Computed values

Ti3GdTe6 [#148] by r²SCAN+rVV10 → average volume per atom 29 Å³ per atom